[PBEsol] LaNiGaSi [No. 63] (remark: without LO-TO splitting): highest optical phonon frequency at Γ = 329 cm^-1